- NbWS2Se2 in P-6m2: r²SCAN+rVV10 density of states within about 0.4 eV of the Fermi level 0.369 states/eV per atom
- PtCuAl3 intermetallic in P3m1, no. 156, point defect Fe(Pt), doped at 1 in 9, biaxially strained by +2% in the (0001) plane: r2SCAN density of states within about 0.4 eV of the Fermi level 0.195 states/eV per atom
- CsCl-type FeTi, point defect Co(Fe), doped with 25% cobalt: PBEsol density of states within about 0.4 eV of the Fermi level 0.605 states/eV per atom, spin polarisation near the Fermi level 20.84 %, net spin moment of the cell 0.746 μB, largest spin moment on one atom 0.610 μB
- platinum bismuth telluride (PtBiTe) in P2_13, no. 198, point defect Br(Te), substituted fraction x = 1/8: SCAN density of states within about 0.4 eV of the Fermi level 0.422 states/eV per atom
- zirconium carbosulfide MAX phase, point defect Hf(Zr), substituted fraction x = 1/16: r2SCAN density of states within about 0.4 eV of the Fermi level 0.220 states/eV per atom
- indium lithium oxide (InLiO) in P4/mmm, no. 123, at a (001) biaxial strain of -1.5%, indices referred to the ordered structure's axes: PBEsol density of states within about 0.4 eV of the Fermi level 0.167 states/eV per atom
- hafnium zirconium tantalum nitride (HfZr4Ta2N7) in C2/m, no. 12: PBE density of states within about 0.4 eV of the Fermi level 0.344 states/eV per atom
- hafnium titanium silicide (HfTi3Si4) in Pm, no. 6: r2SCAN density of states within about 0.4 eV of the Fermi level 0.361 states/eV per atom
- tantalum molybdenum sulfide (TaMo3S8) in Pmm2, no. 25, point defect O(i)^×, supercell of 24 atoms: optB86b-vdW density of states within about 0.4 eV of the Fermi level 0.219 states/eV per atom
- HfTiS2Se2 in Pm, N substituting for S (next to 2 Hf and 1 Ti), 1 in 8: PBE+D3(BJ) density of states within about 0.4 eV of the Fermi level 0.180 states/eV per atom
- CuGaO2 (copper gallium oxide), point defect F(O) (site 3 of 4) in a sheet, doped with 25% fluorine: PBE+D3(BJ) density of states within about 0.4 eV of the Fermi level 0.272 states/eV per atom
- hafnium titanium silicide (HfTiSi2) in Pmc2_1, no. 26, point defect H(i)^×, supercell of 32 atoms: rSCAN density of states within about 0.4 eV of the Fermi level 0.314 states/eV per atom
- Si5C in I-4m2, no. 119, point defect V(C)^×, supercell of 30 atoms: RPBE density of states within about 0.4 eV of the Fermi level 0.136 states/eV per atom
- Pd6BiSb3Se4 in Cm: r2SCAN density of states within about 0.4 eV of the Fermi level 0.316 states/eV per atom
- TiNbAlC in P-6m2, N substituting for C, 12.5% N: r2SCAN density of states within about 0.4 eV of the Fermi level 0.341 states/eV per atom
- half-Heusler BiCuMg, point defect V(Mg)^×, supercell of 24 atoms: PBE+D3 density of states within about 0.4 eV of the Fermi level 0.243 states/eV per atom
- Mn5Si3-type pentatantalum trisilicide, point defect Mo(Ta) (8-fold site), substituted fraction x = 1/20: revTPSS density of states within about 0.4 eV of the Fermi level 0.606 states/eV per atom
- C15 Ni2Hf, point defect Co(Ni), substituted fraction x = 1/16: vdW-DF-cx density of states within about 0.4 eV of the Fermi level 0.779 states/eV per atom
- LiNi2Tl intermetallic in P6_3/mmc, no. 194, point defect Ag(Li), substituted fraction x = 1/6: PBE density of states within about 0.4 eV of the Fermi level 0.724 states/eV per atom
- Ti2Cu intermetallic in I4/mmm, no. 139, point defect Hf(Ti), substituted fraction x = 1/18: r2SCAN density of states within about 0.4 eV of the Fermi level 0.650 states/eV per atom
- chromium niobium sulfide (CrNb3S6) in P6_322, no. 182, point defect V(Nb)^× (site 1 of 2), supercell of 40 atoms: PBE density of states within about 0.4 eV of the Fermi level 0.245 states/eV per atom, spin polarisation near the Fermi level 37.95 %, net spin moment of the cell 10.39 μB, largest spin moment on one atom 3.098 μB
- D023 zirconium trialuminide in I4/mmm, no. 139, point defect Al(Zr)^×, supercell of 40 atoms: r²SCAN+D3(BJ)-ATM density of states within about 0.4 eV of the Fermi level 0.299 states/eV per atom
- HfAl2 in Fd-3m: PBE density of states within about 0.4 eV of the Fermi level 0.387 states/eV per atom
- C15 Pt2Sr, point defect La(Sr), substituted fraction x = 1/8: PBE density of states within about 0.4 eV of the Fermi level 0.596 states/eV per atom